HSE run on GdIr2Ga2 (space group I4/mmm) finished: volume = 17.9 Å³ per atom
HSE06+D3(BJ) run on HfZrPtSe6 (space group P3m1), [11-20], [1-100] shear strain component = +3.38% finished: energy relative to the unstrained cell = 4.622 meV/atom, shear stress = 1.922 GPa